Compound; Symmetry; Method; Remark; Result
orthorhombic Mo-Pt compound MoPt2; Immm, orthorhombic; PBEsol + Boltzmann transport; "the same calculation in r2SCAN missed its lab check; the lattice has imaginary phonons at 295 K in one or more functionals"; "phonon-limited electrical resistivity along a at 673 K 20.3 micro-ohm cm; electron-phonon resistivity at 673 K along [010] 38.8 micro-ohm cm; ρph along the c axis at 673 K 57.5 micro-ohm cm; ρph,avg at 673 K (average over directions) 32.5 micro-ohm cm"
α-Ti; -; r2SCAN + Boltzmann transport; "the lattice has imaginary phonons at 295 K in one or more functionals; the mean free path is too short for Boltzmann transport to be reliable"; "phonon-limited electrical resistivity along a at 673 K 110 micro-ohm cm; ρph along the c axis at 673 K 106 micro-ohm cm; ρph,avg at 673 K (average over directions) 109 micro-ohm cm"